Calculated properties

ordered ZnSe0.625Te0.375 in P3m1, trigonal | r2SCAN meta-GGA | calculated bandgap energy 0.98 eV
strontium lanthanum yttrium oxide Sr3LaY3O9 in R3, rhombohedral, with the lattice vectors of Ba3LaY3O9 | HISS+SOC | calculated bandgap energy 5.49 eV